[r2SCAN+rVV10] amorphous SiO2 with 4.1 OH per nm², reaction acetone → C3H6O* (in which the surface's O-Si bond parts), 1.45 nm² cell (remark: one patch of a glass that a learned potential made; the slab has a lower form): product-state length of the newly formed C–O bond = 1.42 Å, product-state length of the newly formed O–Si bond = 1.63 Å